DFT results

initially clean bixbyite In2O3(111) after adsorption of 3.4 HCl/nm², reaction HCl(g) → HCl(surface, split or whole), cell area 1.78 nm²
functional: rev-vdW-DF2//r2SCAN+rVV10
remark: not checked against measurements
ΔEr averaged over coverage from 0 to this value: -1.78 eV
ΔEr averaged over the coverage interval starting at 1.7 nm⁻² and ending at this coverage: -1.26 eV

amorphous In-Ga-Zn oxide (In:Ga:Zn = 2:1:2), O atom (of a hydroxyl; neighbours Zn at 2.08 Å (which has 5 O), In at 2.29 Å (4 O); H at 0.967 Å; 0.97 Å from the defect) at interstitial H (charge -1; as a hydroxyl; nearest metals Zn at 2.5 Å, In at 2.7 Å, Ga at 2.7 Å, Ga at 2.9 Å and Ga at 3.0 Å)
functional: HSE06 on r2SCAN geometries
remark: such values missed their lab check; a learned potential made the glass; it may ionize in a larger cell; metals trap two of the electrons, and in HSE06 such forms are almost never as stable as charge +1; includes a lasting rearrangement of the glass
¹⁷O QCC (C_Q): -6.87 MHz
electric field gradient asymmetry parameter: 0.30

HCl adsorbed on bare monoclinic ZrO2(001), coverage 0.93 per nm², reacted: split into Cl (on Zr) and H (on O), 1 Cl-H bond opened
functional: r2SCAN+rVV10
remark: the surface is metastable, as it has a lower form
net Bader charge on the adsorbate's original atoms: -0.09 e
E_vac(after adsorption) − E_vac(before adsorption): 0.32 eV

the gas-phase silylation SiHCl3 + Si2H6 → SiH3SiCl3 + SiH4
functional: ωB97M-V//ωB97X-D3(BJ)
remark: not checked against measurements
singlet TS enthalpy relative to isolated reactants (T = 298 K): 258.3 kJ/mol